r²SCAN molecular dynamics predicts that one impact of a neutral 8 eV He atom on W(100) without adsorbates (normal impact, aim point at in-plane distances of 1.41 and 1.74 Å from two outermost-layer W atoms, sample at 0 K, depths referenced to the topmost host atom, negative outward) (remark: the total energy wasn't well conserved; one trajectory, not a mean) has a total kinetic energy of the slab atoms after 24.2 fs of 0.27 eV, a total kinetic energy of the slab atoms after 27.3 fs of 0.45 eV, a total kinetic energy of the slab atoms after 36.1 fs of 0.55 eV, a total kinetic energy of the slab atoms after 39.7 fs of 0.51 eV, a total kinetic energy of the slab atoms after 43.2 fs of 0.47 eV and a total kinetic energy of the slab atoms after 50 fs of 0.36 eV. r²SCAN molecular dynamics predicts that one impact of a neutral 5 eV H atom on (100)-oriented Si slab with a 2×1 reconstruction and every dimer atom singly terminated by F (incident along the normal, on a line that passes 1.31 Å from Si 2.5 Å below the top and 0.63 Å from Si 3.9 Å below the top, slab at 0 K, depths below the host's highest atom, negative above it) (remark: one trajectory, not a mean) has a total kinetic energy of the slab atoms after 86.8 fs of 0.29 eV.